{"formula": "Cs₃ZnH₅", "sg": "No. 140", "case": "Li interstitial defect", "xc": "HSE06", "remark": "further charges may be stable", "donor level (0/+1) above E_v [eV]": 3.34, "donor level (0/+1) below E_c [eV]": 0.36}
{"formula": "BaLaAuTeSe₂", "sg": "No. 63", "case": "La vacancy defect", "xc": "r2SCAN+rVV10 with HSE06 band edges", "remark": "further charges may be stable", "transition level (-3/+1) above E_v [eV]": 0.31, "transition level (-3/+1) below E_c [eV]": 1.45}
{"formula": "MgZnSe2", "sg": "R3m", "case": "F on Se's site, site 3a at 0 0 0.62", "xc": "HSE06", "transition level (-1/+1) above E_v [eV]": 2.58, "transition level (-1/+1) below E_c [eV]": 0.19}
{"formula": "ordered BaSe₀.₈S₀.₂", "sg": "No. 71", "case": "Se-site N, 4j site at (0.5, 0, 0.1)", "xc": "HSE06", "donor level (0/+1) above E_v [eV]": 0.87, "donor level (0/+1) below E_c [eV]": 1.96, "acceptor level (-1/0) above E_v [eV]": 1.87, "acceptor level (-1/0) below E_c [eV]": 0.97}
{"formula": "Ca4MgSi2N6", "sg": "Fddd", "case": "N vacancy, site 16f at 0.12 0.49 0.12", "xc": "DD-RSH-CAM", "triple donor level (+2/+3) above E_v [eV]": 0.77, "triple donor level (+2/+3) below E_c [eV]": 3.47, "double donor level (+1/+2) above E_v [eV]": 1.08, "double donor level (+1/+2) below E_c [eV]": 3.16, "donor level (0/+1) above E_v [eV]": 3.14, "donor level (0/+1) below E_c [eV]": 1.10}
{"formula": "Zn₄B₆O₁₃", "sg": "No. 217", "case": "O-site C, 2a (0, 0, 0)", "xc": "r2SCAN with HSE06 band edges", "remark": "further charges may be stable", "triple donor level (+2/+3) above E_v [eV]": 1.25, "triple donor level (+2/+3) below E_c [eV]": 4.23, "transition level (0/+2) above E_v [eV]": 1.61, "transition level (0/+2) below E_c [eV]": 3.87, "double acceptor level (-2/-1) above E_v [eV]": 4.26, "double acceptor level (-2/-1) below E_c [eV]": 1.22}
{"formula": "Rb₂TbYO₄", "sg": "No. 164", "case": "Rb vacancy defect", "xc": "r2SCAN with HSE06 band edges", "remark": "further charges may be stable; 4f levels left out", "acceptor level (-1/0) above E_v [eV]": 0.82, "acceptor level (-1/0) below E_c [eV]": 4.49}
{"formula": "SrSi₇N₁₀", "sg": "No. 7", "case": "N interstitial", "xc": "r2SCAN with HSE06 band edges", "transition level (-3/-1) above E_v [eV]": 3.58, "transition level (-3/-1) below E_c [eV]": 1.74}
{"formula": "RbBaScSi₃O₉", "sg": "No. 14", "case": "Ba vacancy defect", "xc": "r2SCAN with HSE06 band edges", "remark": "further charges may be stable", "double acceptor level (-2/-1) above E_v [eV]": 2.04, "double acceptor level (-2/-1) below E_c [eV]": 4.46}
{"formula": "Ba4In2Te2Se5", "sg": "P4/mbm", "case": "In on Ba's site, site 4g at 0.15 0.66 0", "xc": "r2SCAN+rVV10 with HSE06 band edges", "donor level (0/+1) above E_v [eV]": 0.95, "donor level (0/+1) below E_c [eV]": 1.71, "acceptor level (-1/0) above E_v [eV]": 1.01, "acceptor level (-1/0) below E_c [eV]": 1.66}
{"formula": "ordered Hf₀.₅Zr₀.₅O₂", "sg": "No. 7", "case": "oxygen divacancy, alloy with ordered site occupancy", "xc": "HSE06", "transition level (-2/0) above E_v [eV]": 4.95, "transition level (-2/0) below E_c [eV]": 0.64, "transition level (-4/-2) above E_v [eV]": 5.27, "transition level (-4/-2) below E_c [eV]": 0.32}
{"formula": "α-Al2O3", "sg": "R-3c", "case": "C on Al's site next to C on Al's site", "xc": "PBE0", "remark": "the host may rearrange around C_Al–C_Al(0); C_Al–C_Al(0) may not be converged", "transition level (0/+2) above E_v [eV]": 3.20, "transition level (-2/0) above E_v [eV]": 5.77}
{"formula": "Ag₃PS₄", "sg": "No. 31", "case": "H interstitial defect", "xc": "HSE06", "transition level (-1/+1) above E_v [eV]": 1.50, "transition level (-1/+1) below E_c [eV]": 0.74}
{"formula": "fergusonite LuNbO4", "sg": "C2/c", "case": "N on O's site, site 8f at 0.25 0.03 0.79", "xc": "HSE06", "triple donor level (+2/+3) above E_v [eV]": 1.16, "triple donor level (+2/+3) below E_c [eV]": 4.06}
{"formula": "Ag₂CdGeTe₂Se₂", "sg": "No. 5", "case": "Ge-site Sb", "xc": "HSE06", "donor level (0/+1) above E_v [eV]": 0.67, "donor level (0/+1) below E_c [eV]": 0.13}
{"formula": "MgPSeS2", "sg": "C2/m", "case": "N on S's site", "xc": "r2SCAN+rVV10 with HSE06 band edges", "remark": "further charges may be stable", "transition level (-1/+1) above E_v [eV]": 0.75, "transition level (-1/+1) below E_c [eV]": 2.70}